First-principles data

r2SCAN predicts that a W atom (bonded to 1 O at 2.18 Å and 8 W at 2.66 to 3.21 Å; in the electrode's outer plane) in a stack of amorphous HfO2 between W(110) electrodes (remark: one small model of the interface; the stack has a lower, rebuilt form) has a Bader charge of W (ground state) of 0.23 e.
r2SCAN ΔSCF on r2SCAN+rVV10 geometries gives a C atom (bonded to 3 H and Si; one of 4 alike) of intact adsorbed SiMe3(NHSiMe3) on bare TiSi2 (001) substrate (C54 phase) (at a coverage of 0.64/nm²) (remark: not checked against measurements; the thin slab distorts; the surface is metastable, as it has a lower form; a bond of the surface opens) an initial-state part of the C 1s shift (relative to C bonded to 3 H and Si in gaseous SiMe3(NHSiMe3), after adding the adsorbate-free surface's work function) of 0.75 eV.
r2SCAN on HSE06 geometries predicts that a Fe_Ga-v_N pair in gallium mononitride (charge +1, spin 5/2, about Cs symmetry, nucleus: N with 1 Fe at 1.94 Å and 3 Ga at 1.95 to 1.96 Å, 1.94 Å from the atom with the most spin) (remark: in a test radical the isotropic part was over 25% off the all-electron value) has an isotropic ¹⁴N hyperfine coupling a of 5.99 MHz and an axial ¹⁴N hyperfine coupling b (A∥ = a + 2b) of 0.87 MHz.
transition-state theory with Eckart tunneling on PW6B95-D3(BJ)//ωB97X-D3(BJ) predicts that the gas-phase reaction Si(CH3)3(N(CH3)2) + SiH3OH → Si(CH3)3(OSiH3) + HN(CH3)2 (second reactant: a molecular model of a lone silanol, in its smallest model; surface modeled: silica) (remark: not checked against measurements) has a log10 of the rate constant in cm³ molecule⁻¹ s⁻¹ (100 °C, high-pressure limit) of -22.1, a log10 of the rate constant in cm³ molecule⁻¹ s⁻¹ (200 °C, high-pressure limit) of -20.7, a log10 of the rate constant in cm³ molecule⁻¹ s⁻¹ (300 °C, high-pressure limit) of -19.9 and a log10 of the rate constant in cm³ molecule⁻¹ s⁻¹ (400 °C, high-pressure limit) of -19.2.
rev-vdW-DF2//r2SCAN+rVV10 predicts that Sn(OMe)4 adsorbed on hydroxylated α-Al2O3(0001), with 15.3 bridging OH per nm² (molecular adsorption, coverage 0.73 nm⁻²) (remark: not checked against measurements) has an adsorption energy (negative if bound) of -1.83 eV.
optB88-vdW//rev-vdW-DF2 predicts that the loss of one H atom from adsorbed AlH3Cl to the Mo(110) surface, leaving AlH2Cl* and H* (remark: the same calculation in rev-vdW-DF2 missed its lab check; a bond is so stretched that an adsorbate may be little more than its pieces; the program warned about an electronic state; the barrier may be too low, as DFT didn't follow the whole path) has an activation barrier from the adsorbed reactant of 0.42 eV.
r2SCAN + Boltzmann transport with a constant mean free path predicts that Nb7P4 [C2/m, #12] (r2SCAN-relaxed structure, b < c < a) (remark: this method missed its lab check) has an ordinary weak-field Hall coefficient at 295 K (negative if electron-like) (averaged over directions) of -2.86 ×10⁻¹⁰ m³/C.
transition-state theory on rev-vdW-DF2//r2SCAN+rVV10 gives the reaction O-[C3H9Si]* + MoO2Cl2 → O-MoOCl2(O[C3H9Si])* at a full inhibitor layer of (dimethylamino)trimethylsilane (bound by SiMe3(NMe2) + H* → SiC3H9* + C2H7N; 2.5 per nm²), less one molecule per cell, on amorphous Si2N2O with 1.7 NH2, 3.4 OH and 3.4 NH per nm² (1.18 nm² cell, gas at 10 Pa) (remark: not checked against measurements; an unconfirmed saddle; its edge-sharing tetrahedra may be unusually reactive; one patch of a glass that a learned potential made; the slab has a lower form; with estimated vibrations) a log10 of the rate constant of the reaction from the adsorbed state in s⁻¹ (400 °C) of -3.1.